Calculated properties

Task: estimate the LDA on r²SCAN+rVV10 geometries result for a free-standing (010) film of 4 cation layers cut from antipolar orthorhombic (Pbca) HfO2 (indexed on a 10.0 × 5.2 × 5.0 Å cell, bare) (remark: not checked against measurements).
Answer: energy of the crystal that it was cut from relative to the bulk monoclinic (P21/c) phase 28.9 meV per cation

Task: estimate the one-shot HSE06 on r²SCAN+rVV10 orbitals and geometries result for a T-phase (P42/nmc) ZrO₂ (101) film with 2 layers of metal ions and vacuum on both sides (indexed on a 3.6 × 3.6 × 5.2 Å cell, in-plane lattice relaxed, with areas as cut, bare) (remark: not checked against measurements).
Answer: energy of the crystal that it was cut from relative to the bulk monoclinic (P21/c) phase 96.6 meV per cation

Task: estimate the LDA on r²SCAN+rVV10 geometries result for a freestanding Hf₀.₅Zr₀.₅O₂ membrane with (101) faces and 7 cation layers, derived from the polar oIII polymorph (Pca2_1) (polar axis c, Hf and Zr in alternate planes, bare) (remark: not checked against measurements).
Answer: energy of the crystal that it was cut from relative to the bulk monoclinic (P21/c) phase 43.3 meV per cation and vacuum level at the polarization's positive face minus that at its negative face -1.76 eV